With PBE0-D3(BJ)/SMD//B3LYP-D4, we obtain for the aqueous oxidation of the Ge-Ge bond of GeH2(OH)-GeH3 (a cluster model of germanium) by H2O2 with HCl (3 further explicit waters, etchant at 1 mol/L, its parts already together, multistep oxidation) (remark: this method missed its lab check; no saddle was found, so a constrained structure stands in for it) a Gibbs energy of the first transition state relative to the separated reactants (Ge-O forms, 25 °C) of 23.6 kJ/mol.
Calculations on the elementary step SiCl₄(ads) → SiCl₃(ads) + Cl(ads) on PF₃-precovered (2.9 nm⁻²) δ-Ni₂Si(100) with Ni termination, indexed in the b < a < c setting (periodic surface cell of 1.05 square nanometres) with optB88-vdW//rev-vdW-DF2 (remark: the same calculation in rev-vdW-DF2 missed its lab check on clean surfaces' barriers; the layer rearranges into a higher form than its reference, and a lower one may exist; any barrier to entering the layer is left out; the saddle is mainly another motion than the bond's breaking) yield an energy of the transition state relative to the gas-phase reactant of -0.35 eV.
With PBEsol on r2SCAN geometries, we obtain for an extra Ir atom in phosphosilicate glass with one P to eight Si (mean over cells' lowest sites) (remark: not checked against measurements; the glass is a bond-switching model; inside a band) a transition level above valence band (+3/+2) of -0.64 eV.
Calculations on Si-O bond breaking by acid hydrolysis (H₃O⁺, aqueous) in the SiF₃-OSi(OH)₃ cluster model of SiO₂ (no further explicit waters, etchant at 1 mol/L, associative path) with ωB97M-V/C-PCM//B3LYP-D4 (remark: this method missed its lab check; the change with temperature is unreliable; with so few waters the barrier may be far off) yield a log10 of the Eyring rate per bond in s⁻¹ (80 °C, 1 mol/L of etchant) of -1.5 and a log10 of the Eyring rate per bond in s⁻¹ (160 °C, 1 mol/L of etchant) of 0.1.
Calculations on vacancy-mediated Bi diffusion in Ni₂Al₃ intermetallic (P3̄m1) (Bi substituting for Ni together with an Ni vacancy as the initial state, whose lowest-energy solute-vacancy complex places Bi on an Al site) with r2SCAN yield a magnetic moment of Bi (in the lowest state) of 0 μB, a relaxation volume (in the lowest state) of 14.5 Å³, a shortest Bi-Ni distance (in the lowest state) of 2.75 Å and a shortest Bi-Al distance (in the lowest state) of 2.80 Å.
With r2SCAN, we obtain for Au on the In site in bixbyite diindium trioxide (6-fold O-coordinated In site, mean distance 2.19 Å, total magnetic moment 1 μB for q = +1 and 0 μB for q = 0, metastable configuration for q = +1) (remark: one charge is never the lowest (negative U); the host also self-traps holes; such energies were too low in their lab check) a vertical photoionization energy (hole release from charge +1) of 1.58 eV.
Calculations on the reaction O-H* + GaI3 → O-GaI2* + HI (first ligand exchange) on hydroxylated β-Ga2O3(010), with 5.8 terminal OH and 5.8 bridging OH per nm² (1.37 nm² cell) with r2SCAN+rVV10 yield a H-I distance at the transition state (a bond that the reaction forms) of 1.74 Å, a Ga-O distance at the transition state (a bond that the reaction forms) of 2.06 Å, a O-H distance at the transition state (a bond that the reaction breaks) of 1.68 Å, a Ga-I distance at the transition state (a bond that the reaction breaks) of 3.15 Å and a lower bound on the transition state's imaginary frequency of 176 cm-1.
With r2SCAN, we obtain for the complex formed by Si on the As site and the Li interstitial in zinc-blende gallium monoarsenide (charge 0, C3v symmetry, atom: the defect's Si, with 4 Ga and 1 Li as neighbours) an on-site force constant (stiffest axis, with all other atoms held) of 15.5 eV/Å², an on-site force constant (middle axis, with all other atoms held) of 11.0 eV/Å² and an on-site force constant (softest axis, with all other atoms held) of 10.9 eV/Å².
With HISS, we obtain for the complex formed by the N interstitial and the O interstitial in diamond cubic elemental silicon (Fd3̄m) (spin-polarized, total moment 1 μB at charge state 0 and 0 μB at charge state -1) (remark: one charge is never the lowest (negative U); such values missed their lab check) a vertical photoionization energy (electron release from charge -1) of 0.35 eV and a vertical emission energy if radiative (hole capture at charge -1) of 1.07 eV.
Calculations on Nb on the Mg site in magnesium monoxide (Fm3̄m) (spin-polarized, total moment 1 μB at charge state +2 and 2 μB at charge state +1) with HISS (remark: this method missed its lab check) yield a transition level above valence band (+2/+1) of 4.15 eV and a transition level below conduction band (+2/+1) of 3.66 eV.
With r2SCAN with HSE06 band edges, we obtain for Nb on Zn's site in MgZnO2 (Pmc21) (an ordered alloy, with the pure elements as reservoirs) (remark: an unsure finite-size correction; not checked against measurements) a formation energy with Fermi level in mid gap of -2.32 eV and a most stable charge with Fermi level in mid gap of 3 e.
Calculations on the loss of one H atom from adsorbed (CH₃)₃CNH₂ to the Ru(0001) surface, leaving CH₃C(CH₂)(CH₃)NH₂* and H*, at a CH₂CHCHCH₂ precoverage of 2.0 per nm² (periodic surface cell of 1.02 square nanometres) with r2SCAN+rVV10//rev-vdW-DF2 (remark: the same calculation in rev-vdW-DF2 missed its lab check on clean surfaces' barriers) yield an activation barrier from the adsorbed reactant of 0.69 eV and an energy of the transition state less that on the clean surface, both relative to the gas of 0.61 eV.
With PBEsol, we obtain for the band of the O-H stretch of weakly hydrogen-bonded OH bonded to two Al (the higher in wavenumber of 2 such; one mode per cell) at the reacting site before the step O-SiMe3* + ZnEt2 → O-ZnEt* + SiMe3Et (earlier: SiMe3(NMe2) binds at O-H and loses NMe2 as HNMe2) on OH-terminated α-Al₂O₃(0001) with 15.3 bridging OH nm⁻² (slab model with a cell area of 1.4 nm²) (remark: such values missed their lab check in r2SCAN+rVV10) a harmonic wavenumber of 3744 cm-1.
Calculations on a Si atom (bonded to 4 Br, and to O and Ir of the surface) of intact adsorbed SiBr4 on (111) surface of iridium with 25% of its fcc hollows occupied by oxygen in a 2×2 superstructure (coverage = 0.98/nm2) with r2SCAN ΔSCF on r2SCAN+rVV10 geometries (remark: not checked against measurements; at best metastable, as a reacted form is lower) yield a core-level Si 2p3/2 binding-energy shift (relative to Si bonded to 4 Br in gaseous SiBr4, after adding the adsorbate-free surface's work function) of -2.57 eV, an initial-state part of the Si 2p3/2 shift (relative to Si bonded to 4 Br in gaseous SiBr4, after adding the adsorbate-free surface's work function) of 0.21 eV and a final-state (screening) part of the Si 2p3/2 shift (relative to Si bonded to 4 Br in gaseous SiBr4, after adding the adsorbate-free surface's work function) of -2.78 eV.
Calculations on the band of the Si-O stretch of OH bonded to Si (mixed with the motion of the slab's own bonds; bend of OH bonded to Si; 2 modes per cell) at the reacting site before the step O-SiMe3* + InMe3 → O-InMe2* + SiMe4 (earlier: SiMe3(NMe2) binds at O-H and loses NMe2 as HNMe2) on hydroxylated (101) face of α-cristobalite SiO₂ with 4.9 OH nm⁻² present as single silanols (slab model with a cell area of 1.6 nm²) with rev-vdW-DF2 (remark: such values missed their lab check in r2SCAN+rVV10) yield a harmonic wavenumber (intensity-weighted mean) of 948 cm-1.
Calculations on Rh(CH₂CHCH₂)* on Al/Rh-terminated RhAl(110) precovered with 3.0 I*/nm² (periodic surface cell of 1.01 square nanometres) with rev-vdW-DF2 (remark: this method missed its lab check on clean surfaces) yield a formation energy (against Rh(s), CH4(g) and H2(g)) of 2.43 eV and a change in adsorption energy from the clean surface (positive if weaker) of -0.50 eV.
Calculations on an O atom (bonded to H and O) of intact adsorbed H2O2 on bare (110) face of In₀.₅Ga₀.₅As (coverage = 0.69/nm2) with r2SCAN+rVV10 (remark: the alloy is an ordered stand-in; at best metastable, as a reacted form is lower) yield a bond length O-H of 0.99 Å, a bond length O-O of 1.45 Å and a height above the adsorbate-free surface's top heavy atom of 1.7 Å.
With r2SCAN ΔSCF on r2SCAN+rVV10 geometries, we obtain for a C atom (bonded to 2 H, O and C) of intact adsorbed EtOH on fluorinated monoclinic HfO₂(001) surface with 7.6 bridging F atoms per nm² (coverage = 0.95/nm2) (remark: its lab check passed, but had no case like this; one of several forms of this termination; the surface is metastable, as it has a lower form) a core-level C 1s binding energy (from the vacuum level of the adsorbate-free surface, calibrated to one measured line) of 292.39 eV.
Calculations on the aqueous cleavage of the Si-O bond of Si(CH3)2-O in the ring Si(CH3)2O(SiH2O)2 (a cluster model of a low-k organosilicate) by HF with H3O⁺ (microsolvated by 3 additional H2O, c(preassociated etchant) = 1 mol/L, direct path without an adduct) with r2SCAN-D4/SMD//B3LYP-D4 (remark: this method missed its lab check; the change with temperature is unreliable) yield a log10 of the Eyring rate per bond in s⁻¹ (80 °C, 1 mol/L of preassociated etchant) of -1.0.
With PBEsol, we obtain for a rutile TiO₂ supercell (16 formula units) containing 1 interstitial H plus 1 Dy substituting for Ti (most stable configuration found, cell and ions fully relaxed, P1 symmetry, ideal rutile axes (a ≤ b)) (remark: the same calculation in PBEsol on the r2SCAN+rVV10 structure missed its lab check; the rutile cell can't hold a distortion that may lower it) an optical permittivity along a of 6.79, an optical permittivity along b of 6.80 and an optical permittivity along c of 7.97.
With HSE06, we obtain for the complex formed by S on the N site and Zr on the Al site in wurtzite aluminium nitride (most stable configuration of each charge state) (remark: not checked against measurements) a change in formation energy at a hydrostatic volume change of -1.5% (charge -1, Fermi level at the valence band top) of 458 meV, a change in formation energy at -2% biaxial strain in the (001) plane (charge -1, Fermi level at the valence band top) of 989 meV, a change in formation energy at -1% strain under uniaxial stress along [100] in the most favourable orientation (charge -1, Fermi level at the valence band top) of 163 meV and a change in formation energy at +1% strain under uniaxial stress along [100] in the most favourable orientation (charge -1, Fermi level at the valence band top) of -203 meV.
Calculations on Hf₀.₂₅Zr₀.₇₅O₂ (polar orthorhombic Pca2₁) doped with Y on 6.25% of the cation sublattice and charge-balanced by vacancies on 1.56% of O sites (relaxed lattice parameters and positions (zero stress), one Zr₂₃Hf₇Y₂O₆₃ SQS, no configurational averaging) with r2SCAN yield a mean static permittivity (at fixed strain) of 24.8, a static permittivity along the long axis a (at fixed strain) of 21.2, a static permittivity along b (at fixed strain) of 26.2 and a static permittivity along the polar axis c (at fixed strain) of 27.1.
Calculations on the reaction Rh(hfac)(CO)2(g) + NH3(g) → Rh(s) + 2 CF3CHO(g) + HCN(g) + 2 CO(g) + 1/2 H2(g) (hfac: hexafluoroacetylacetonate) with RPBE//rev-vdW-DF2 (remark: this method missed its lab check, putting depositions too far uphill) yield an electronic reaction energy of 3.74 eV, a reaction free energy with each gas at 1 bar (200 °C) of 0.58 eV, a reaction free energy with each gas at 1 bar (300 °C) of 0.00 eV and a reaction free energy with each gas at 1 bar (400 °C) of -0.57 eV.
With ωB97X-D3(BJ), we obtain for the reactant complex of the gas-phase abstraction HfF4 + GeH3 → HfF3 + GeH3F (doublet) a Hf-F distance (bond that the reaction breaks) of 1.92 Å, a Hf-F Mayer bond order (bond that the reaction breaks) of 0.95, a Ge-F distance (bond that the reaction forms) of 3.26 Å and a Ge-F Mayer bond order (bond that the reaction forms) of 0.00.
Calculations on gaseous GeBr4 (name: germanium tetrabromide) with binary-encounter-Bethe (BEB) theory on G0W0 levels//ωB97X-D3(BJ) (remark: not checked against measurements) yield a total electron-impact ionization cross section at 100 eV of 18.2 Å², a total electron-impact ionization cross section at 200 eV of 13.5 Å², a total electron-impact ionization cross section at 500 eV of 7.48 Å² and a total electron-impact ionization cross section at 1000 eV of 4.43 Å².
Calculations on an O atom (bonded to 3 Zn; 3.38 Å from the defect) at an O vacancy with one H 2.4 Å away (charge -1; as H on metal; the missing O was bonded to 1 In, 1 Ga and 2 Zn; the metals nearest to the vacant site are Zn at 1.5 Å, Zn at 1.6 Å, In at 2.0 Å, Ga at 3.0 Å and Ga at 3.6 Å) in non-crystalline In–Ga–Zn oxide with [In]:[Ga]:[Zn] = 1:1:2 with r2SCAN (remark: not checked against measurements; a learned potential made the glass; it may ionize in a larger cell; metals trap two of the electrons, and in HSE06 such forms are almost never as stable as charge +1; includes a lasting rearrangement of the glass; without the cell's charged background, about 0.2 eV higher per unit of positive charge; with the core hole its sign may differ) yield an initial-state O 1s binding-energy shift (relative to its element's mean in the defect-free film) of -0.63 eV and an initial-state O 1s binding-energy shift (relative to the same atom without the defect) of 0.03 eV.
With G0W0@ωB97X-D3(BJ)//ωB97X-D3(BJ), we obtain for gaseous Ni(dmae)2 (name: bis(2-dimethylaminoethoxo)nickel) (remark: not checked against measurements) a binding energy of occupied level 13 (counted from the highest, with levels of like energy grouped) of 12.8 eV, a binding energy of occupied level 14 (counted from the highest, with levels of like energy grouped) of 13.1 eV, a binding energy of occupied level 15 (counted from the highest, with levels of like energy grouped) of 13.1 eV, a binding energy of occupied level 16 (counted from the highest, with levels of like energy grouped) of 13.4 eV, a binding energy of occupied level 17 (counted from the highest, with levels of like energy grouped) of 14.1 eV and a binding energy of occupied level 18 (counted from the highest, with levels of like energy grouped) of 14.3 eV.
With PBEsol on rescaled r2SCAN geometries (VASP), we obtain for Mn on In's site at the intrinsic stacking fault on (111) in InAs (F-43m) (charge -1, relative to its site in the bulk on the polar fault's lower-energy side) (remark: not checked against measurements; uncertain by about 0.005 eV from the potential step across the fault) a site energy (0.4 Å from the fault's middle towards the cation face, in hexagonal stacking) of 0.020 eV and a site energy (3.1 Å from the fault's middle towards the anion face, in hexagonal stacking) of 0.001 eV.
Calculations on an ordered monolayer of the carboxylic acid C8H8O2 (R-COOH → RCOO* + ½ H2, R = benzyl) on (111) face of bare platinum (3.75 molecules/nm², 1 per cell) with optB88-vdW on rev-vdW-DF2 geometries (remark: this kind of calculation missed its lab check; such changes were mostly too negative; noisy by about 0.05 eV) yield a change in work function on coating of -1.63 eV.
With r2SCAN+rVV10, we obtain for a free-standing (011) film of 6 cation layers cut from polar orthorhombic (Pca21) ZrO2 (polar axis c, with 3 H2O taken up on each face and 1 × (H⁺ taken off on the positive face and H⁺ added on the negative face) per 38 Å² cell) (remark: not checked against measurements; some molecules are loosely bound and turn easily; sensitive to the arrangement of H) a vacuum level at the polarization's positive face minus that at its negative face of -0.77 eV.
With harmonic transition-state theory on r2SCAN+rVV10//rev-vdW-DF2, we obtain for the surface reaction WOF₄_ad → WF₄_ad + O_ad on Si-terminated WSi₂(112) (tetragonal phase) in the presence of 6.4 coadsorbed Cl per nm² (periodic surface cell of 1.24 square nanometres) (remark: the same calculation in rev-vdW-DF2 missed its lab check on clean surfaces' barriers; the surface itself rearranges; the layer has a lower arrangement that the search missed; the saddle has no imaginary mode on a rigid slab; may include a further rebuilding of the surface; may be too fast, as any rise to the separated fragments isn't counted) a log10 of the forward rate constant in s⁻¹ (200 °C) of -7.9, a log10 of the forward rate constant in s⁻¹ (300 °C) of -4.5 and a log10 of the forward rate constant in s⁻¹ (400 °C) of -2.2.
With rev-vdW-DF2, we obtain for an ordered monolayer of the thiol C18H38S (R-SH → RS* + ½ H2, R = octadecyl) on (0001) face of bare cobalt (5.44 molecules/nm², 2 per cell) (remark: not checked against measurements) a reaction energy per molecule (from the uncoated surface and the gas, negative if favourable) of -3.15 eV, a reaction energy per area (from the uncoated surface and the gas, negative if favourable) of -17.1 eV/nm² and a work function of the uncoated surface of 5.23 eV.